Simulation summary

compound & symmetry & functional & result \\
\hline
VNiRuGa & I-4m2 & r2SCAN & lightness (L*) 83; colour parameter a* -2; CIELAB yellow-blue coordinate b* 1; CIELAB chroma C* 2 \\
Ca2Cu3ZnAs4 & P-4m2 & r2SCAN & mean ε2 over 800–2500 nm (interband only, no Drude term) 6.9 \\
Y2Cu3Ga & Fmmm & r2SCAN & average Bader charge of Y 1.70 e; average Bader charge of Cu -0.84 e; average Bader charge of Ga -0.89 e \\
Y3Co4Ga2 & C2/m & r2SCAN & elastic stiffness C11 131 GPa; elastic stiffness C12 45.6 GPa; elastic stiffness C13 61.8 GPa; elastic stiffness C22 179 GPa; elastic stiffness C23 78.6 GPa; elastic stiffness C33 159 GPa \\